Relaxed structures from a DFT study of B on Al's site at the As core of the perfect 60° dislocation in AlAs (F-43m)

They can include metastable forms and reference structures, such as a clean host or a free molecule. Learned potentials proposed many of the starting structures, and made any amorphous part.

The defect in the dipole's cell (Al287As288B), relaxed in r2SCAN:
576
Lattice="18.933 -19.7561 -0.9002 22.6942 19.7561 0.4501 0 0 16.0645" pbc="T T T"
As 24.821 -0.436 -0.272
As 23.021 -3.71 -0.019
Al 18.325 -2.873 -0.027
Al 25.33 -2.87 -0.016
As 20.883 -6.993 0.148
Al 23.193 -6.175 0.118
As 16.083 -3.745 0.071
As 30.359 -3.429 0.147
As 20.661 -16.872 0.214
Al 23.036 -16.041 0.207
As 23.203 -13.571 0.231
Al 25.567 -12.787 0.237
As 25.623 -10.29 0.212
Al 20.941 -9.456 0.214
Al 27.965 -9.45 0.245
As 27.975 -6.926 0.175
Al 16.267 -6.188 0.222
Al 30.312 -5.998 0.236
Al 16.134 -16.05 0.274
As 16.288 -13.595 0.334
Al 18.593 -12.748 0.267
As 18.634 -10.289 0.268
As 11.012 -0.684 0.262
Al 14.07 -9.488 0.395
As 14.011 -7.061 0.405
Al 11.59 -3.034 0.405
Al 32.903 -2.764 0.448
As 11.779 -10.296 0.522
As 9.358 -3.938 0.538
Al 9.441 -6.345 0.591
As 40.478 -0.434 0.615
Al 35.97 0.438 0.65
As 7.138 -7.065 0.739
As 33.577 -0.363 0.708
As 36.519 2.859 0.789
Al 5.25 -2.834 0.854
Al 34.487 7.048 0.91
Al 8.263 0.238 1.015
Al 32.187 3.949 0.955
As 32.17 6.348 1.01
As 5.777 -0.421 1.081
Al 1.221 0.448 1.056
As 8.861 2.694 1.102
As 29.924 3.118 1.069
Al 29.844 10.282 1.111
Al 11.35 3.448 1.238
As 11.33 5.999 1.224
Al 27.58 7.084 1.178
As 13.676 9.45 1.237
As 27.543 9.506 1.205
As 25.328 6.189 1.298
Al 13.661 6.926 1.292
As 20.689 9.451 1.328
Al 16.023 10.274 1.306
Al 22.998 10.297 1.298
As 16.095 12.763 1.31
As 23.066 12.756 1.329
Al 25.376 13.619 1.284
As 25.604 16.068 1.348
As 16.245 2.838 1.42
Al 18.555 3.683 1.45
Al 25.457 3.742 1.356
As 18.412 6.151 1.363
Al 20.722 6.986 1.355
Al 18.456 13.569 1.351
As 18.667 16.036 1.413
Al 21.047 16.886 1.419
As 14.38 -0.529 1.503
As 23.216 2.858 1.455
Al 16.633 0.383 1.613
As 21.355 -0.441 1.709
As 28.266 -0.369 1.725
Al 23.618 0.42 1.696
As 19.512 -3.714 2.003
As 26.621 -3.658 2.035
Al 14.873 -2.916 2.042
Al 21.793 -2.881 1.961
Al 30.253 0.921 2.003
As 24.404 -6.983 2.141
Al 19.703 -6.17 2.149
Al 28.966 -2.767 2.087
Al 19.549 -16.035 2.23
Al 22.054 -12.744 2.24
As 22.107 -10.275 2.224
Al 24.44 -9.463 2.211
As 17.421 -7.011 2.231
Al 26.732 -6.141 2.162
As 17.216 -16.9 2.271
As 19.724 -13.574 2.269
As 29.126 -10.333 2.268
Al 17.49 -9.46 2.282
As 31.486 -6.893 2.271
Al 15.191 -12.739 2.357
As 15.203 -10.3 2.391
Al 12.854 -6.266 2.423
Al 33.87 -6.139 2.413
As 12.687 -3.852 2.411
Al 10.619 -9.502 2.537
As 34.04 -3.656 2.464
Al 36.479 -2.866 2.526
As 10.58 -7.089 2.59
As 37.026 -0.438 2.648
Al 39.402 0.424 2.632
Al 8.454 -3.12 2.724
Al 6.056 -6.214 2.768
Al 32.655 0.696 2.756
Al 35.516 3.789 2.817
As 6.142 -3.783 2.87
As 33.224 3.066 2.936
As 35.589 6.217 2.899
Al 31.032 7.113 3.039
As 9.011 -0.753 3.099
As 2.308 -0.409 3.053
Al 4.69 0.437 3.079
As 5.242 2.867 3.109
Al 7.682 3.589 3.114
Al 28.774 3.909 3.105
As 7.793 6.092 3.143
As 30.995 9.52 3.101
As 28.739 6.318 3.168
Al 10.161 6.892 3.214
Al 12.511 10.328 3.227
Al 26.414 10.318 3.229
As 12.661 2.727 3.281
As 14.885 6.128 3.321
Al 24.174 7.011 3.311
As 17.199 9.447 3.321
As 24.129 9.461 3.3
Al 19.53 10.273 3.336
As 26.446 12.755 3.283
Al 21.938 13.584 3.346
Al 13.13 0.263 3.433
As 26.608 2.905 3.367
Al 14.987 3.64 3.39
As 21.89 6.159 3.367
Al 17.216 6.967 3.36
As 19.605 12.741 3.354
As 22.165 16.042 3.407
Al 24.515 16.914 3.375
As 19.765 2.857 3.48
Al 22.045 3.702 3.451
As 17.869 -0.442 3.668
As 24.821 -0.436 3.744
Al 20.142 0.408 3.676
Al 27.046 0.492 3.687
As 23.019 -3.711 3.998
Al 18.306 -2.875 3.981
Al 25.329 -2.871 4
Al 23.192 -6.176 4.135
As 16.058 -3.744 4.075
As 20.666 -16.877 4.227
Al 23.041 -16.043 4.22
As 23.206 -13.573 4.245
Al 25.57 -12.791 4.247
As 25.625 -10.294 4.225
Al 20.94 -9.456 4.23
As 20.881 -6.993 4.165
As 27.976 -6.926 4.191
Al 16.256 -6.186 4.235
As 30.361 -3.429 4.163
Al 16.134 -16.05 4.292
Al 18.592 -12.748 4.284
As 18.632 -10.288 4.285
Al 27.966 -9.45 4.26
Al 30.313 -5.998 4.252
As 16.287 -13.593 4.353
Al 14.063 -9.481 4.411
As 13.997 -7.054 4.42
As 11.113 -0.635 4.358
As 11.768 -10.28 4.528
Al 11.611 -3.012 4.457
Al 32.905 -2.763 4.465
Al 9.458 -6.369 4.649
As 40.483 -0.437 4.628
As 9.434 -3.988 4.741
As 33.576 -0.362 4.725
Al 35.969 0.439 4.667
As 7.141 -7.061 4.755
As 36.518 2.862 4.808
Al 5.181 -2.841 4.903
Al 34.483 7.061 4.921
Al 32.186 3.951 4.971
As 32.168 6.351 5.026
As 5.748 -0.428 5.097
Al 8.188 0.33 5.088
Al 1.227 0.443 5.066
As 8.856 2.747 5.141
As 29.924 3.119 5.085
Al 29.843 10.286 5.13
As 11.332 6.006 5.241
Al 27.58 7.082 5.195
As 27.542 9.504 5.221
Al 11.357 3.457 5.258
As 25.327 6.186 5.314
Al 13.663 6.931 5.309
As 20.685 9.448 5.345
As 13.677 9.454 5.254
Al 16.025 10.276 5.322
Al 22.992 10.292 5.316
As 16.097 12.764 5.325
As 23.053 12.751 5.348
Al 25.36 13.611 5.307
As 16.247 2.843 5.436
Al 25.456 3.74 5.373
As 18.412 6.153 5.38
Al 20.721 6.985 5.372
Al 18.459 13.569 5.366
As 18.673 16.035 5.425
As 25.551 16.064 5.387
Al 21.056 16.883 5.427
As 14.411 -0.526 5.537
As 23.215 2.856 5.471
Al 18.557 3.685 5.466
Al 16.654 0.391 5.638
As 21.351 -0.442 5.723
As 28.267 -0.368 5.741
Al 23.616 0.418 5.711
As 19.499 -3.714 6.015
Al 21.784 -2.882 5.974
Al 30.253 0.922 6.02
As 26.622 -3.659 6.05
Al 14.9 -2.914 6.078
Al 28.967 -2.767 6.103
Al 19.553 -16.039 6.244
As 22.109 -10.277 6.239
Al 24.442 -9.468 6.227
As 17.413 -7.007 6.245
As 24.406 -6.986 6.157
Al 19.697 -6.169 6.163
Al 26.732 -6.142 6.178
As 17.219 -16.903 6.284
As 19.727 -13.577 6.283
Al 22.057 -12.746 6.254
As 29.127 -10.329 6.286
Al 17.485 -9.457 6.297
As 31.488 -6.89 6.287
Al 15.187 -12.733 6.373
As 15.196 -10.293 6.408
Al 12.856 -6.258 6.449
Al 33.872 -6.138 6.429
As 12.72 -3.841 6.454
As 34.045 -3.655 6.479
Al 36.488 -2.868 6.541
Al 10.627 -9.52 6.57
As 10.596 -7.118 6.639
Al 39.405 0.421 6.645
As 37.029 -0.44 6.661
Al 6.054 -6.217 6.786
Al 8.451 -3.112 6.829
Al 32.655 0.698 6.773
Al 35.513 3.799 6.832
As 6.139 -3.785 6.89
As 35.582 6.23 6.914
As 33.224 3.068 6.952
As 9.015 -0.739 7.112
As 2.298 -0.41 7.073
Al 4.678 0.44 7.1
As 5.243 2.87 7.127
Al 7.678 3.62 7.149
Al 28.774 3.909 7.122
Al 31.03 7.112 7.056
As 30.995 9.519 7.118
As 7.791 6.113 7.168
As 28.739 6.317 7.186
Al 10.163 6.898 7.232
Al 12.512 10.331 7.244
Al 26.413 10.317 7.246
As 12.662 2.731 7.299
As 14.885 6.129 7.338
Al 24.174 7.01 7.327
As 17.197 9.446 7.338
As 24.128 9.46 7.317
As 26.444 12.753 7.3
Al 13.126 0.267 7.444
As 26.607 2.905 7.383
Al 14.989 3.642 7.407
As 21.891 6.159 7.384
Al 17.216 6.967 7.377
Al 19.527 10.271 7.354
As 19.6 12.739 7.373
Al 21.931 13.581 7.367
As 22.144 16.04 7.433
Al 24.483 16.915 7.412
As 19.766 2.858 7.496
Al 22.046 3.702 7.467
As 17.879 -0.442 7.692
Al 20.149 0.41 7.695
Al 27.045 0.491 7.703
As 24.82 -0.436 7.759
As 23.019 -3.711 8.009
Al 18.313 -2.875 8.006
Al 25.328 -2.871 8.014
Al 23.192 -6.177 8.148
As 16.067 -3.742 8.114
As 20.665 -16.877 8.245
Al 23.039 -16.041 8.238
As 25.625 -10.294 8.247
Al 20.94 -9.457 8.244
As 20.881 -6.993 8.177
As 27.976 -6.926 8.208
As 30.361 -3.429 8.179
Al 16.135 -16.051 8.303
As 23.206 -13.572 8.263
Al 25.57 -12.791 8.277
Al 18.593 -12.749 8.296
As 18.633 -10.29 8.296
Al 27.966 -9.45 8.278
Al 16.258 -6.185 8.257
Al 30.313 -5.998 8.268
As 16.288 -13.595 8.363
Al 14.061 -9.474 8.433
As 13.996 -7.046 8.448
As 11.114 -0.626 8.383
Al 11.608 -3.008 8.491
Al 32.906 -2.763 8.479
As 11.769 -10.276 8.568
As 40.478 -0.437 8.647
Al 9.46 -6.359 8.68
As 33.579 -0.363 8.739
Al 35.972 0.439 8.679
As 7.143 -7.058 8.772
As 9.432 -3.979 8.841
As 36.519 2.861 8.817
Al 5.178 -2.841 8.922
Al 34.483 7.064 8.947
Al 32.187 3.952 8.988
As 32.169 6.352 9.044
As 5.741 -0.427 9.113
Al 8.178 0.334 9.1
Al 1.219 0.444 9.086
As 29.924 3.121 9.103
Al 29.844 10.288 9.147
As 8.854 2.749 9.163
Al 27.581 7.084 9.212
As 27.543 9.505 9.238
Al 11.357 3.457 9.277
As 11.332 6.006 9.258
As 25.328 6.188 9.331
Al 13.663 6.931 9.326
As 13.677 9.454 9.27
Al 16.025 10.276 9.34
Al 22.993 10.292 9.334
As 16.097 12.765 9.343
Al 25.361 13.61 9.325
Al 25.457 3.742 9.389
As 18.412 6.152 9.397
Al 20.721 6.985 9.389
As 20.685 9.448 9.362
As 23.054 12.751 9.366
Al 18.459 13.569 9.386
As 18.673 16.035 9.449
As 25.55 16.063 9.409
As 16.247 2.842 9.453
As 23.216 2.858 9.488
Al 18.556 3.685 9.482
Al 21.056 16.882 9.459
As 14.409 -0.526 9.55
As 21.356 -0.441 9.742
Al 16.653 0.389 9.656
Al 23.619 0.42 9.729
As 28.266 -0.367 9.757
As 19.515 -3.715 10.03
Al 21.796 -2.881 9.989
Al 30.253 0.923 10.034
As 26.621 -3.657 10.066
Al 14.882 -2.912 10.108
Al 28.966 -2.766 10.118
Al 24.44 -9.463 10.243
As 24.404 -6.982 10.172
Al 19.704 -6.171 10.179
Al 26.731 -6.14 10.193
As 17.217 -16.901 10.3
Al 19.55 -16.036 10.259
As 19.724 -13.575 10.298
Al 22.054 -12.744 10.271
As 22.108 -10.275 10.254
As 29.126 -10.334 10.303
Al 17.492 -9.462 10.311
As 17.423 -7.013 10.259
As 31.486 -6.893 10.304
Al 15.192 -12.739 10.385
As 15.204 -10.301 10.418
Al 33.87 -6.139 10.446
Al 12.849 -6.241 10.475
As 12.69 -3.822 10.511
As 34.04 -3.656 10.496
Al 10.621 -9.489 10.602
Al 36.48 -2.866 10.558
As 10.58 -7.077 10.692
As 37.027 -0.438 10.678
Al 39.403 0.424 10.664
Al 6.058 -6.213 10.803
Al 32.655 0.696 10.786
Al 35.517 3.788 10.846
As 6.138 -3.782 10.909
Al 8.448 -3.109 10.94
As 35.59 6.215 10.926
As 33.225 3.065 10.967
As 9.014 -0.735 11.116
As 2.293 -0.409 11.091
Al 4.666 0.443 11.112
As 5.238 2.868 11.145
Al 28.775 3.912 11.139
Al 31.033 7.117 11.073
As 30.998 9.525 11.136
Al 7.68 3.59 11.184
As 7.792 6.093 11.193
As 28.741 6.321 11.203
As 12.661 2.729 11.317
Al 10.161 6.891 11.252
Al 24.175 7.012 11.344
As 24.13 9.462 11.334
Al 12.51 10.328 11.261
Al 26.415 10.319 11.262
As 26.448 12.756 11.318
As 26.608 2.908 11.4
Al 14.987 3.642 11.424
As 14.885 6.129 11.354
As 21.892 6.161 11.4
Al 17.216 6.968 11.393
As 17.199 9.447 11.355
Al 19.53 10.273 11.372
As 19.605 12.741 11.391
Al 21.938 13.584 11.387
Al 13.126 0.264 11.457
As 19.766 2.858 11.512
Al 22.046 3.703 11.483
As 22.165 16.042 11.461
Al 24.515 16.912 11.45
As 17.878 -0.442 11.709
Al 20.148 0.411 11.712
Al 27.046 0.494 11.72
As 24.822 -0.435 11.777
As 23.022 -3.709 12.028
Al 18.329 -2.874 12.016
Al 25.331 -2.869 12.032
As 16.09 -3.751 12.112
As 20.884 -6.993 12.195
As 27.975 -6.926 12.223
Al 23.193 -6.175 12.166
As 30.359 -3.429 12.195
As 20.661 -16.872 12.261
Al 16.134 -16.051 12.321
Al 23.035 -16.042 12.255
As 23.204 -13.572 12.278
Al 25.567 -12.787 12.288
Al 18.593 -12.748 12.314
As 18.634 -10.29 12.314
As 25.623 -10.29 12.26
Al 20.941 -9.457 12.261
Al 27.965 -9.45 12.293
Al 16.268 -6.192 12.269
Al 30.312 -5.998 12.284
As 16.288 -13.595 12.381
Al 14.071 -9.486 12.442
As 14.01 -7.06 12.449
As 11.102 -0.6 12.407
Al 32.903 -2.763 12.496
As 11.782 -10.3 12.566
Al 11.552 -2.989 12.559
Al 9.441 -6.288 12.739
As 40.478 -0.435 12.664
Al 35.97 0.438 12.697
As 7.148 -7.053 12.789
As 33.576 -0.363 12.756
As 36.519 2.859 12.836
Al 5.246 -2.844 12.972
Al 32.187 3.948 13.003
Al 34.488 7.045 12.953
As 9.339 -3.891 13.058
As 5.724 -0.42 13.123
Al 8.165 0.254 13.133
Al 1.221 0.449 13.106
As 29.925 3.117 13.117
As 32.17 6.348 13.058
As 8.849 2.688 13.202
Al 27.583 7.089 13.229
Al 29.85 10.293 13.164
Al 11.347 3.436 13.299
As 11.328 5.992 13.276
As 25.33 6.192 13.347
Al 13.659 6.924 13.342
As 13.675 9.448 13.287
As 27.548 9.512 13.255
Al 25.374 13.616 13.347
Al 25.458 3.745 13.406
As 18.413 6.153 13.413
Al 20.723 6.987 13.405
As 20.69 9.451 13.379
Al 16.022 10.273 13.355
Al 22.998 10.296 13.351
As 16.095 12.763 13.359
As 23.065 12.755 13.386
Al 18.456 13.569 13.401
As 16.248 2.842 13.468
As 23.217 2.86 13.504
Al 18.557 3.686 13.498
As 18.667 16.036 13.462
As 25.602 16.065 13.451
Al 21.047 16.885 13.469
As 14.404 -0.53 13.565
Al 16.648 0.39 13.672
Al 23.619 0.421 13.745
As 21.356 -0.44 13.758
As 28.266 -0.368 13.773
As 19.514 -3.714 14.05
Al 21.795 -2.88 14.008
As 26.622 -3.658 14.083
Al 14.924 -2.913 14.099
Al 28.966 -2.767 14.135
Al 30.253 0.921 14.053
As 24.404 -6.982 14.189
Al 19.705 -6.169 14.196
Al 26.731 -6.141 14.21
As 17.216 -16.9 14.318
Al 19.549 -16.035 14.278
As 19.724 -13.574 14.316
Al 22.054 -12.744 14.288
As 22.108 -10.275 14.271
As 29.125 -10.333 14.318
Al 17.492 -9.461 14.329
Al 24.44 -9.463 14.259
As 17.424 -7.012 14.278
As 31.486 -6.893 14.319
Al 15.191 -12.74 14.403
As 15.205 -10.302 14.436
Al 12.868 -6.27 14.477
Al 33.869 -6.139 14.461
As 12.755 -3.853 14.475
As 34.039 -3.656 14.512
Al 10.633 -9.537 14.594
Al 36.479 -2.866 14.574
As 10.611 -7.139 14.661
As 37.026 -0.439 14.695
Al 39.402 0.424 14.68
Al 6.116 -6.147 14.817
Al 32.655 0.697 14.804
As 6.416 -3.692 14.92
B 8.456 -3.142 14.9
Al 35.517 3.789 14.864
As 35.589 6.216 14.945
As 33.225 3.066 14.984
As 8.898 -1.04 15.083
As 2.298 -0.405 15.109
Al 4.681 0.438 15.145
Al 31.032 7.109 15.087
As 30.998 9.515 15.15
As 5.235 2.869 15.162
Al 7.672 3.605 15.183
Al 28.775 3.908 15.153
As 7.789 6.102 15.201
As 28.739 6.316 15.218
As 12.657 2.708 15.333
Al 10.16 6.892 15.263
As 24.148 9.479 15.349
Al 12.51 10.328 15.276
Al 26.436 10.348 15.278
As 26.496 12.796 15.333
As 26.608 2.905 15.415
Al 14.984 3.629 15.44
As 14.881 6.119 15.369
As 21.898 6.167 15.416
Al 17.213 6.963 15.409
Al 24.182 7.023 15.36
As 17.196 9.443 15.37
Al 19.528 10.271 15.386
As 19.602 12.74 15.405
Al 21.934 13.583 15.399
Al 24.49 16.919 15.447
Al 13.073 0.234 15.456
As 19.768 2.861 15.528
Al 22.049 3.708 15.499
As 22.149 16.043 15.467
As 17.878 -0.441 15.723
Al 20.148 0.413 15.728
Al 27.046 0.492 15.736
